DFT results

Crystal, Symmetry, Case, Functional, WF [eV]
Fe1 Mg1 Sc2(110) surface, "P4/mmm, tetragonal", 11.0 Å film, HSEsol, 3.52